r2SCAN+rVV10 run on trigonal Ag2F(10-10)/cubic Pd(100) interface finished: work per unit area to separate the interface into two free surfaces = 1.82 J/m2, d_min (film–substrate) = 2.26 Å, contact potential difference V_CPD = -0.15 eV